Computed values

Within LDA, a bilayer of BiTeBr (Br-Bi-Te from the bottom) on BiTeBr (Te-Bi-Br from the bottom) in AbC AcB stacking (anion positions in capital letters, lowest atomic plane first) (remark: not checked against measurements) is found to have a vdW gap d<sub>vdW</sub> (atomic plane to atomic plane) of 2.768 Å, an electrostatic potential difference (vacuum above minus vacuum below) of -14.9 mV, an ω<sub>shear</sub> (rigid layers) of 13.2 cm-1, a rigid-layer breathing mode frequency of 23.7 cm-1 and an avg. ESP at upper-layer atoms minus avg. ESP at lower-layer atoms of -16.8 mV.
Within HSE06 ΔSCF on r2SCAN+rVV10 geometries, a surface O atom (bonded to 2 H and Ta; donating an H bond to O; 2.1 Å below the adsorbate-free surface's top heavy atom) beside reacted acetic acid (split into C2H3O2 (on Ta) and H (on O)) on OH-terminated amorphous Ta<sub>2</sub>O<sub>5</sub> (4.7 OH nm⁻²) (at a coverage of 0.79/nm²) (remark: its lab check passed, but had no case like this; one small patch, and a learned potential made the glass; the surface is metastable, as it has a lower form; other products may be lower) is found to have an E<sub>B</sub>(O 1s) (adsorbate-free surface E<sub>vac</sub> = 0, calibrated to one experimental line) of 538.12 eV and a XPS chemical shift of O 1s from the substrate component of 2.80 eV.